Calculated properties

PBEsol run on (0001) surface of GaN with three quarters of the outermost gallium atoms bonded to NH2 and the remainder to NH3, band of the scissor of NH2 bonded to Ga (the 3rd highest in wavenumber of 4 such; 2 modes per cell), cell covering 1.0 square nanometres (remark: not checked against measurements; the slab has an unscreened polarization field; rough, from few k-points) finished: total in-plane IR intensity per cell (both components added) = 39 km/mol
r2SCAN+rVV10 run on amorphous phase of Si4O5N2, reaction Si-N + NH3 → Si-NH2 + H-N of one molecule with one Si-N bond, at one 1.76 Å bond picked as typical, with the attacked Si bonded to 3 O and 1 N, and the leaving N to 3 Si at angles of 111° and 119° to the bond, in the product (remark: a learned potential made the glass) finished: Bader charge on the attacked Si atom = 3.21 e, leaving N Bader charge = -1.96 e, Bader effective charge of the N atom originating from the molecule = -1.60 e, partial charge (Bader) on the transferred H = 0.44 e
DD-PBE0 run on N occupying the oxygen site in amorphous 3:1:2 In-Ga-Zn oxide, nearest neighbors of the original O atom: Ga (1.88 Å), Zn (2.01 Å), In (2.10 Å), In (2.16 Å), EF = EC, vs. ½N2 and ½O2 (remark: a learned potential made the glass; not checked against measurements, and a related check on crystals missed; a single hole may be bound too weakly; one site in one model; may include the glass's own relaxation) finished: energy of formation for charge state 0 = 4.70 eV
ωB97X-D3(BJ) run on gaseous WO2Br⁻, singlet, anion of: bromodioxotungsten finished: Hirshfeld partial charge on tungsten = 0.20 e, Hirshfeld charge q(O) per atom = -0.45 e, Hirshfeld partial charge on bromine = -0.29 e